{"formula": "Li2HfZn3", "sg": "P4/mmm", "xc": "HSE06", "lowest Γ-point phonon frequency excluding acoustic modes (imaginary reported as negative) [cm⁻¹]": 83.96}
{"formula": "ordered Cd0.5Hg0.5S", "sg": "R3m", "case": "at p = 3 GPa", "xc": "HISS", "lowest Γ-point phonon frequency excluding acoustic modes (imaginary reported as negative) [cm⁻¹]": 23.04}
{"formula": "Sn2CaSe3", "sg": "Immm", "case": "[001]–[010] shear strain: +0.75%", "xc": "LDA", "lowest Γ-point phonon frequency excluding acoustic modes (imaginary reported as negative) [cm⁻¹]": 53.79}
{"formula": "CdPb6Te7", "sg": "I4/mmm", "xc": "PET-OMAD-S (machine-learned potential)", "lowest Γ-point phonon frequency excluding acoustic modes (imaginary reported as negative) [cm⁻¹]": -34.36}
{"formula": "InAuPd4", "sg": "C2/m", "case": "at p = 12 GPa", "xc": "PBEsol", "lowest Γ-point phonon frequency excluding acoustic modes (imaginary reported as negative) [cm⁻¹]": 112.1}
{"formula": "CuNi2PdSc4", "sg": "R-3m", "xc": "PET-OMAD-S (machine-learned potential)", "lowest Γ-point phonon frequency excluding acoustic modes (imaginary reported as negative) [cm⁻¹]": 79.55}
{"formula": "2H-WSe2", "case": "[1-100]–[11-20] shear strain: +6.75%", "xc": "r2SCAN+D3(BJ)", "lowest Γ-point phonon frequency excluding acoustic modes (imaginary reported as negative) [cm⁻¹]": 21.20}
{"formula": "A15 PtCr3", "case": "at p = 4.5 GPa", "xc": "r2SCAN", "lowest Γ-point phonon frequency excluding acoustic modes (imaginary reported as negative) [cm⁻¹]": 84.24}
{"formula": "CoPSe", "sg": "P2_13", "xc": "r2SCAN", "lowest Γ-point phonon frequency excluding acoustic modes (imaginary reported as negative) [cm⁻¹]": 165.3}
{"formula": "BiSc4Sb3Se4", "sg": "I4mm", "xc": "PBEsol", "lowest Γ-point phonon frequency excluding acoustic modes (imaginary reported as negative) [cm⁻¹]": 43.27}
{"formula": "ScO2", "sg": "C2/m", "case": "+3% axial strain in the [100] direction", "xc": "BLYP", "lowest Γ-point phonon frequency excluding acoustic modes (imaginary reported as negative) [cm⁻¹]": 185.4}
{"formula": "PdPtRuV", "sg": "Pmmm", "xc": "PBEsol", "lowest Γ-point phonon frequency excluding acoustic modes (imaginary reported as negative) [cm⁻¹]": 34.35}
{"formula": "Hf3PtS3Se5", "sg": "P3m1", "case": "-2% biaxial strain in the (0001) plane", "xc": "rVV10", "lowest Γ-point phonon frequency excluding acoustic modes (imaginary reported as negative) [cm⁻¹]": 16.47}
{"formula": "CdIn2SiO6", "sg": "R3", "xc": "r2SCAN", "lowest Γ-point phonon frequency excluding acoustic modes (imaginary reported as negative) [cm⁻¹]": 103.3, "direction-averaged optical dielectric constant": 4.196, "n∞ (orientational average)": 2.048, "birefringence (ne − no)": -0.056}
{"formula": "SnAuLa", "sg": "P6_3mc", "case": "under biaxial strain of +2% in the (0001) plane, other dimensions fixed", "xc": "r2SCAN", "lowest Γ-point phonon frequency excluding acoustic modes (imaginary reported as negative) [cm⁻¹]": 45.41}
{"formula": "ZnCdGe", "sg": "Cmcm", "xc": "HSE06", "remark": "doubtful: it relaxed to a cell whose proportions differ from the given one's by over 8%", "lowest Γ-point phonon frequency excluding acoustic modes (imaginary reported as negative) [cm⁻¹]": -64.55}
{"formula": "PbCdGeO4", "sg": "Pmc2_1", "case": "(100)-plane biaxial strain: +1.6%", "xc": "PBEsol", "lowest Γ-point phonon frequency excluding acoustic modes (imaginary reported as negative) [cm⁻¹]": 55.25}
{"formula": "MgBeSn2P2As2", "sg": "P1", "case": "+3% biaxial strain in the (001) plane, other dimensions held", "xc": "r2SCAN", "lowest Γ-point phonon frequency excluding acoustic modes (imaginary reported as negative) [cm⁻¹]": 86.97}
{"formula": "Hf2Na2O5", "sg": "C2/m", "xc": "r2SCAN", "lowest Γ-point phonon frequency excluding acoustic modes (imaginary reported as negative) [cm⁻¹]": 33.87, "direction-averaged optical dielectric constant": 2.904, "n∞ (orientational average)": 1.704}
{"formula": "PtCo3GeSi3", "sg": "R3", "xc": "r2SCAN", "lowest Γ-point phonon frequency excluding acoustic modes (imaginary reported as negative) [cm⁻¹]": 103.8}
{"formula": "ZnO", "sg": "P3m1", "case": "(0001)-plane biaxial strain: -2.4%", "xc": "HSE06", "lowest Γ-point phonon frequency excluding acoustic modes (imaginary reported as negative) [cm⁻¹]": 56.72}
{"formula": "LaCaAsSe", "sg": "R3m", "xc": "PET-OMAD-S (machine-learned potential)", "lowest Γ-point phonon frequency excluding acoustic modes (imaginary reported as negative) [cm⁻¹]": 104.5}
{"formula": "Mg2Pb2S3Se", "sg": "R-3m", "xc": "r2SCAN", "lowest Γ-point phonon frequency excluding acoustic modes (imaginary reported as negative) [cm⁻¹]": 46.60}
{"formula": "Be2PN3", "sg": "Cmc21", "case": "at 5 GPa", "xc": "PBEsol", "lowest Γ-point phonon frequency excluding acoustic modes (imaginary reported as negative) [cm⁻¹]": 315.6, "direction-averaged optical dielectric constant": 4.666, "n∞ (orientational average)": 2.160}
{"formula": "monoclinic Ga2Se3", "case": "(001)-plane biaxial strain: +1.6%", "xc": "PBEsol", "lowest Γ-point phonon frequency excluding acoustic modes (imaginary reported as negative) [cm⁻¹]": 50.76}
{"formula": "NiAs-type AlAs", "case": "(0001)-plane biaxial strain: -1.2%", "xc": "GFN1-xTB (tight binding)", "remark": "doubtful: it relaxed to a cell whose proportions differ from the given one's by over 8%", "lowest Γ-point phonon frequency excluding acoustic modes (imaginary reported as negative) [cm⁻¹]": 115.2}
{"formula": "YPt6B2", "sg": "P6/mmm", "xc": "SevenNet-0 (machine-learned potential)", "lowest Γ-point phonon frequency excluding acoustic modes (imaginary reported as negative) [cm⁻¹]": 52.57}
{"formula": "InAlB2P4", "sg": "Pmm2", "case": "at 10 GPa", "xc": "r2SCAN", "lowest Γ-point phonon frequency excluding acoustic modes (imaginary reported as negative) [cm⁻¹]": 81.17}
{"formula": "Al2Sc", "sg": "P6/mmm", "xc": "PBEsol", "lowest Γ-point phonon frequency excluding acoustic modes (imaginary reported as negative) [cm⁻¹]": 135.4}
{"formula": "Zn4HgSe2Te3", "sg": "R3m", "xc": "PET-MAD-S 1.6+D3(BJ) (machine-learned potential)", "lowest Γ-point phonon frequency excluding acoustic modes (imaginary reported as negative) [cm⁻¹]": 23.67}
{"formula": "VNO2F6", "sg": "Cmmm", "case": "at p = 4 GPa", "xc": "HSE06+D3(BJ)", "lowest Γ-point phonon frequency excluding acoustic modes (imaginary reported as negative) [cm⁻¹]": 10.83}
{"formula": "CsO4Br", "sg": "F-43m", "xc": "SevenNet-l3i5 (machine-learned potential)", "lowest Γ-point phonon frequency excluding acoustic modes (imaginary reported as negative) [cm⁻¹]": -64.41}